First-principles data

Task: estimate the PBEsol+SOC result for Rb2LiNiF6 [Fm-3m] (spins ferromagnetic).
Answer: density of states within about 0.4 eV of the Fermi level 0.284 states/eV per atom, largest spin moment on one atom 0.796 μB and largest orbital moment on one atom, in size 0.055 μB

Task: estimate the r2SCAN+SOC result for NbMo2Pt2Ga6 [Cm] (on the lattice of NbMo2Pt2Al6).
Answer: density of states within about 0.4 eV of the Fermi level 0.549 states/eV per atom

Task: estimate the PBEsol result for Fe5Ge [P-3m1].
Answer: magnetic moment 1.6 μB per atom

Q: What does r2SCAN+rVV10 give for TiMoNi4Ag2 [P-4m2] (remark: doubtful: it includes the strain energy of another functional's geometry)?
A: The formation energy is 0.3 eV per atom.

Task: estimate the PET-OMat-S (machine-learned potential) result for BiCuHf2N4 [Cmcm] (remark: without LO-TO splitting).
Answer: highest zone-center phonon 793 cm⁻¹

Task: estimate the vdW-DF2 result for MgCd2Cl6 [C2/m] (on the lattice of MgZn2Cl6).
Answer: electron effective mass 0.39 electron masses

Q: What does PET-MAD-S 1.6 (machine-learned potential) give for Pt2BiN3 [P2_1]?
A: The shear modulus (Hill average) is 35.09 GPa, the Young's modulus (Hill average) is 93.48 GPa, the Poisson's ratio (Hill average) is 0.332, the longitudinal speed of sound in a polycrystal is 3.502 km/s, the transverse speed of sound in a polycrystal is 1.757 km/s and the elastic Debye temperature is 234.8 K.

Task: estimate the WC result for BaSrSn4 [P2/m].
Answer: formation energy -0.7 eV per atom